DFT results

compound, space group, functional, volume [Å³ per atom]
TaTi2Cr3P3, Amm2, DFT-HSE06, 12.6
intermetallic Ti3CoZn2, "P4/mmm, No. 123", MACE-MPA-0 (machine-learned potential), 14.8